[DFT-PBE] nickel monoxide (NiO) (#166), under -3% of biaxial strain in the (0001) plane: largest local magnetic moment (spin contribution) = 1.327 μB; vs experimental value: unstrained NiO (NaCl type, rhombohedrally distorted, R-3m): ordered moment = 1.8 μB (for Ni)
[rSCAN] GeBiSbSe4 (R3m), sheet, 1 layer (remark: doubtful): conduction band minimum below the vacuum level = 4.86 eV
[DFT-r2SCAN] Sc3AlInN5 (#8): effective mass of electrons = 0.58 mₑ
[WC] Mg8Si3Ge (#221): speed of sound (shear waves, polycrystal) = 4.608 km/s, Debye temperature (elastic) = 543.4 K
[DFT-PBEsol] Ti2FeNi3O8 (#12): magnetization M = 0.57 μB per atom
[r2SCAN+D3(BJ)] Al2AsP (Pmc21) (remark: doubtful: it includes the strain energy of another functional's geometry): E_mix (ref. AlAs and AlP, both P63mc) = 3.947 meV/atom
[DFT-PBEsol] ZrGeSb(101) surface (#129), 13.8 Å film: mean nearest-neighbor separation = 2.793 Å, z_max − z_min of the slab's atomic positions = 12.77 Å, min. internuclear distance = 2.602 Å
[HSE06@PBE] SnHf2SiO8 (Immm), neutral O vacancy (next to 2 Hf and 1 Sn), 36-atom cell: calculated widest band gap in the vicinity of the Fermi level = 3.119 eV, calculated E_gap (HOMO-LUMO) = 3.119 eV
[DFT-PBEsol] Y3Sc2InN6 (#25), neutral native nitrogen interstitial (N(i)), 24-atom cell: maximum change in position of a host atom = 0.620 Å
[optB88-vdW] ZrTi3Si8 (#38): density of states within about 0.4 eV of the Fermi energy = 0.294 states/eV per atom
[DFT-PBE] δ-WN (P-6m2) (remark: doubtful: it includes the strain energy of another functional's geometry): enthalpy of formation = -0.10 eV/atom; vs experimental value: formation enthalpy = -24.5 kJ/mol (δ, WC-type, 298 K)
[optB88-vdW] Al3GaN4 (#221), neutral oxygen interstitial (O(i)), 32-atom cell, from the pure elements (remark: doubtful: it includes the strain energy of another functional's geometry): E_f = 1.77 eV
[DFT-PBEsol] CoNi2(100) surface (#12), 6.0 Å film: magnetization M = 1.01 μB per atom
[DFT-PBE] Cd3SSe2(110) surface (#36), 12.7 Å film: γ_surf = 0.25 J/m²
[DFT-PBEsol] Heusler Ru2TiSn (Fm-3m), (110) surface, 8.8 Å film (remark: doubtful): density of states within about 0.2 eV of the Fermi energy = 0.580 states/eV per atom
[DFT (LDA)] TiMo(010) surface (#65), 9.2 Å film: γ_surf = 2.49 J/m²
[LAK] ScCuS2 (P3m1), (11-20) surface, 9.3 Å film (remark: doubtful: it includes the strain energy of another functional's geometry): γ_surf = 0.71 J/m²
[PW91] Hf2ZrTiO8 (#121), neutral hafnium vacancy (VHf), 24-atom cell: net μ_spin per cell = 4 μB, largest local magnetic moment (spin contribution) = 0.343 μB
[DFT-PBEsol] NiZnSn8(100) surface (#21), 6.5 Å film (remark: doubtful: it includes the strain energy of another functional's geometry): γ_surf = 0.51 J/m²
[DFT-PBE] SnSi2Ge3 (I-4m2), (100) surface, 8.1 Å film, hydrogen-capped: ionization energy = 4.37 eV
[rev-vdW-DF2] MoPt2-type VPt2(001) surface, 8.4 Å film: density of states within about 0.2 eV of the Fermi energy = 1.277 states/eV per atom
[DFT-r2SCAN] Ga2TeSe (#156): effective mass of electrons = 0.12 mₑ
[r2SCAN+D3(BJ)] In2AlGaP3As (Cm) (remark: doubtful: it includes the strain energy of another functional's geometry): E_mix (ref. In2Ga2P3As and In2Al2P3As, both Cm) = 2.553 meV/atom
[DFT (LDA)] niobium monoarsenide (NbAs) (#109), (110) face, 7.3 Å film (remark: doubtful: it includes the strain energy of another functional's geometry): γ_surf = 2.27 J/m²
[DFT-r2SCAN] Ge2SnN4 (#160) (remark: doubtful): mean high-frequency relative permittivity = 7.279
[DFT-PBE] rutile hafnium dioxide(001) surface (#136), 6.4 Å film: ionization energy = 6.41 eV
[DFT-HSE06] MoSeTe (#156), 2D slab, 2 layers: calculated minimum direct energy gap = 1.323 eV
[DFT-PBEsol] Hf2CN (#166), tin-on-hafnium substitution (SnHf), 25% Sn: lattice constant a = 3.264 Å, lattice parameter c = 17.05 Å, average bond length at the dopant site (6 nearest neighbors) = 2.702 Å, lattice volume change on a per-atom basis = 11.22 %
[DFT-PBE] WZ indium monophosphide(10-10) surface, 10.9 Å film: γ_surf = 0.51 J/m²; vs experimental value: InP (F-43m): surface energy = 0.86 J/m² (single crystal, (110) face, indentation bend fracture)
[RPBE] wolfram (W), (111) face, 15.6 Å film (remark: doubtful: it includes the strain energy of another functional's geometry): γ_surf = 3.49 J/m²; vs experimental value: W (Im-3m): mean surface energy = 2.765 J/m²
[DFT-PBE] CdZn2SSe2(010) surface (#8), 6.1 Å film: conduction band minimum below the vacuum level = 3.94 eV
[rev-vdW-DF2] Sn2Pt2S4Te3Se, 2D slab (remark: doubtful: it includes the strain energy of another functional's geometry): enthalpy of formation = -0.19 eV/atom